| Compound | Space group | Case | Theory | Remark | Result |
|---|---|---|---|---|---|
| YMg$_5$ | R32 | - | DFT-r2SCAN | - | density of electronic states g(E) within roughly 0.4 eV on either side of the Fermi level 0.572 states/eV per atom |
| SnSbTe3 | P21/m | Si substituting for Sb, 1 in 8 | r2SCAN+rVV10 | - | density of electronic states g(E) within roughly 0.4 eV on either side of the Fermi level 0.397 states/eV per atom |
| YCuAs2 | C2/m | neutral Cu interstitial, 32-atom cell | DFT-HSE06 | - | density of electronic states g(E) within roughly 0.4 eV on either side of the Fermi level 0.126 states/eV per atom |
| Cr$_5$MgS$_8$ | I$\bar{4}$m2 | neutral Mg interstitial, supercell of 28 atoms | DFT-r2SCAN | - | density of electronic states g(E) within roughly 0.4 eV on either side of the Fermi level 0.151 states/eV per atom; spin polarisation near the Fermi level 97.28 %; net magnetic moment of the simulation cell (spin only) 34 Bohr magnetons; maximum local spin moment 3.591 Bohr magnetons |
| Al$_5$InN$_3$P$_3$ | P3m1 | Si atom occupying a N lattice site (site 1 of 3), on 1 of 12 sublattice sites | BLYP | - | density of electronic states g(E) within roughly 0.4 eV on either side of the Fermi level 0.055 states/eV per atom |
| YUO4 | I41/amd | Pa substituting for U, 1 in 4 | LDA+U | doubtful | density of electronic states g(E) within roughly 0.4 eV on either side of the Fermi level 0.007 states/eV per atom |
| Sn$_3$HgSbAs | P2$_1$/m | - | r2SCAN+SOC | - | density of electronic states g(E) within roughly 0.4 eV on either side of the Fermi level 0.439 states/eV per atom |
| Zn$_4$PdPt$_3$Ca$_2$ | C222 | Cu atom occupying a Zn lattice site (site 2 of 3), on 1 of 12 sublattice sites | DFT-HSE06 | - | density of electronic states g(E) within roughly 0.4 eV on either side of the Fermi level 0.229 states/eV per atom |
| ordered Hf$_{2.5}$Ti$_{0.5}$CN$_2$ | P$\bar{3}$m1 | neutral Hf vacancy (site 3 of 3), supercell of 36 atoms | HISS | - | density of electronic states g(E) within roughly 0.4 eV on either side of the Fermi level 0.189 states/eV per atom |
| Sr$_4$Ba$_5$ | I4/mmm | neutral Sr vacancy, supercell of 27 atoms | r2SCAN+SOC | - | density of electronic states g(E) within roughly 0.4 eV on either side of the Fermi level 1.460 states/eV per atom |
| In$_6$Pd$_6$Ca | Immm | Au atom occupying a Pd lattice site (site 2 of 2), Au doping level: 16.7% | HSE12s | - | density of electronic states g(E) within roughly 0.4 eV on either side of the Fermi level 0.401 states/eV per atom |
| PtRb$_4$As$_2$ | C2/m | - | DFT-PBEsol | - | density of electronic states g(E) within roughly 0.4 eV on either side of the Fermi level 0.679 states/eV per atom |
| BiY$_2$O$_2$ | I4/mmm | Mn atom occupying an Y lattice site, on 1 of 10 sublattice sites | DFT-HSE06 | - | density of electronic states g(E) within roughly 0.4 eV on either side of the Fermi level 0.108 states/eV per atom; spin polarisation near the Fermi level -0.08 %; net magnetic moment of the simulation cell (spin only) 4.015 Bohr magnetons; maximum local spin moment 3.380 Bohr magnetons |
| CoMoNb$_2$ | Fm$\bar{3}$m | Zr atom occupying a Nb lattice site, on 1 of 16 sublattice sites | DFT-PBEsol | - | density of electronic states g(E) within roughly 0.4 eV on either side of the Fermi level 0.813 states/eV per atom; spin polarisation near the Fermi level 19.40 %; net magnetic moment of the simulation cell (spin only) 7.511 Bohr magnetons; maximum local spin moment 0.982 Bohr magnetons |
| ordered W$_{0.6}$Mo$_{0.4}$Si$_2$ | I4/mmm | As atom occupying a Si lattice site (site 3 of 5), As doping level: 5% | optB88-vdW | - | density of electronic states g(E) within roughly 0.4 eV on either side of the Fermi level 0.163 states/eV per atom |
| SnFe$_2$Ba$_3$O$_9$ | P4/mmm | Zn atom occupying a Fe lattice site, on 1 of 4 sublattice sites | r2SCAN+rVV10 | - | density of electronic states g(E) within roughly 0.4 eV on either side of the Fermi level 0.185 states/eV per atom; net magnetic moment of the simulation cell (spin only) 10.14 Bohr magnetons; maximum local spin moment 2.983 Bohr magnetons |